DFT results

| Formula | Space group | Functional | Remark | Energy of formation [eV/atom] | experimental value |
|---|---|---|---|---|---|
| Ga₈Ni₃CoBa₄ | Cm | r²SCAN+rVV10 | - | -0.4 | - |
| Al₄Nb₂Gd | I4/mmm | HSE06 | doubtful: it includes the strain energy of another functional's geometry | -0.5 | - |
| SnCd₂SiAs₄ | I4̄2m | LDA | doubtful: it includes the strain energy of another functional's geometry | 0.0 | - |
| Hg₃MgSe₄ | Pc | PBEsol | - | -0.4 | - |
| AgKO₂ | C2/m | SevenNet-l3i5 (machine-learned potential) | - | -0.7 | - |
| Pd₄CrTi | C2/m | MACE-MPA-0 (machine-learned potential) | not the ground state | -0.3 | - |
| Cu2MgSnSTe3 | Cm | r²SCAN | - | -0.5 | - |
| LaZn2GeP | Cmcm | PBEsol | - | -0.6 | - |
| RbNa₂AsF₆ | Fm3̄m | LAK | - | -2.4 | - |
| Ge₂O₃ | Pnma | SevenNet-0 (machine-learned potential) | doubtful: it includes the strain energy of another functional's geometry | -1.4 | - |
| Cu2TiTe3 | P21/m | rVV10 | - | -0.3 | - |
| AuAgNa₂Te₂ | Ama2 | HSE06 | doubtful: it includes the strain energy of another functional's geometry | -0.6 | - |
| Tl₃HgIr₄ | P4/mmm | r²SCAN | - | 0.6 | - |
| Pt₇Ge | Fm3̄m | RPA@r²SCAN | - | -0.2 | - |
| Sn₂HfS₂Se₄ | Cm | optPBE-vdW | doubtful: it includes the strain energy of another functional's geometry | -0.7 | - |
| AgZrLaN | Cmcm | AM05 | doubtful: it includes the strain energy of another functional's geometry | -1.0 | - |
| Li₅ZrSc₄ | P4/mmm | r²SCAN | - | 0.3 | - |
| Pt₃SnZrSe₁₀ | P3m1 | optB88-vdW | doubtful: it includes the strain energy of another functional's geometry | -0.6 | - |
| Ta₃HfSiC₂ | Cmcm | HSE06 | - | -0.7 | - |
| GaBa₅ | P4/mmm | PET-OMat-S (machine-learned potential) | - | -0.1 | - |
| Ag₄Pt₃Sr₂ | Fmmm | LDA | doubtful: it includes the strain energy of another functional's geometry | -0.4 | - |
| Ga₂Co₂Ge | P3̄m1 | AM05 | doubtful: it includes the strain energy of another functional's geometry | -0.3 | - |
| PbTiAs2O8 | P-3 | PBEsol | - | -1.7 | - |
| CoRuSc₄ | P4/mmm | LDA | doubtful: it includes the strain energy of another functional's geometry | -0.4 | - |
| Ni₂PdCo₃ | Amm2 | r²SCAN | - | 0.0 | - |
| PdCaO₃ | P6₃/mmc | SCAN | - | -1.6 | - |
| TaSi₇C₈ | P3m1 | PET-OMat-S (machine-learned potential) | - | -0.2 | - |
| LiNbSe3 | R-3 | SCAN+rVV10 | - | -0.9 | - |
| Cr₂Ag₂O₇ | C2/m | MS0 | doubtful: it includes the strain energy of another functional's geometry | -1.3 | Cr2Ag2O7 (P-1): formation enthalpy = -1218 kJ/mol (298 K) |
| WAsBi | I4/mmm | SCAN+rVV10 | doubtful: it includes the strain energy of another functional's geometry | 0.2 | - |
| Hf3TaSe8 | P-3m1 | TPSS | doubtful: it includes the strain energy of another functional's geometry | -1.2 | - |
| VInMg₂O₆ | R3 | RPA@r²SCAN | doubtful: it includes the strain energy of another functional's geometry | -2.5 | - |